{"compound": "CCHCH2CCCH2CH2CHO* → CCHCH2CCCH2CH2CO* + H* on Ru(0001)", "method": "r²SCAN+rVV10//rev-vdW-DF2", "remark": "the same calculation in rev-vdW-DF2 missed its lab check", "activation energy (Ea) relative to the adsorbed reactant state [eV]": 0.23}